Computed values

crystal, symmetry, case, theory, remark, result
La4Ag2O, I4/mmm, -, r²SCAN, -, density of states within about 0.2 eV of the Fermi level 0.828 states/eV per atom
MoNb2Zr3N6, P3m1, -, r²SCAN, -, lattice constant a 3.053 Å; lattice constant c 16.65 Å
stannite Cu2HgGeTe4, I-42m, -, HSEsol+SOC, doubtful: so small a gap may close between the k-points, calculated band gap 0.08 eV
americium monoantimonide (AmSb), R-3m, "Cd_Sb defect, site fraction 1/14", LDA, -, substitution energy 2.16 eV